Calculated properties

Within HSE06 with spin-orbit coupling, triclinic Cu2ZnSiTeSe3 in P1 is found to have a HSE06 VBM valley splitting of 0.000 meV and a difference between the minimum direct gap and the fundamental gap (HSE06+SOC) of 0.00 eV.
Within HSE06 with spin-orbit coupling, tetragonal Ca3InSbO7 in I4mm is found to have a HSE06 VBM valley splitting of 0.000 meV.
Within HSE06 with spin-orbit coupling, Ba3GaSbO7 in I4mm is found to have a HSE06 VBM valley splitting of 0.000 meV.